Calculated properties

formula, space group, case, functional, formation enthalpy [eV per atom], observed
KAl(CO3)2, R-3m, -, r2SCAN+rVV10, -2.1, -
LuY2Fe3Al3, R-3m, -, DFT (r2SCAN), -0.3, -
(N2S3)(AsF6)2, P1, -, r2SCAN+D3, -1.6, -
Y2CoGe2, C2/m, -, DFT-PBE, -0.8, -
YCu3Al4O12, Im-3, -, DFT (r2SCAN), -2.4, -
Sr2AsBr, R-3m, -, r2SCAN+rVV10, -1.8, -
BaP3, C2/m, -, r2SCAN+rVV10, -0.8, -
CdVF4, Cmmm, -, r2SCAN+U, -2.7, -
CoBeSi, Imm2, nonmagnetic calculation, DFT (r2SCAN), -0.3, -
Cs2Ag2F9, I-42m, -, DFT (r2SCAN), -1.7, -
WPN3, P-62m, -, DFT (r2SCAN), -0.4, -
Li6TeS2, Immm, -, DFT-PBE, -1.2, -
RhO, P42/mmc, -, DFT (r2SCAN), -0.7, RhO (phase not stated): formation enthalpy -21.7 kcal/mol (298 K)
SrCaLa, P-3m1, -, DFT (r2SCAN), 0.0, -
TaOsSi, Pnma, -, DFT-PBE, -0.6, -
K3ZnPH2, R3m, -, DFT (r2SCAN), -0.4, -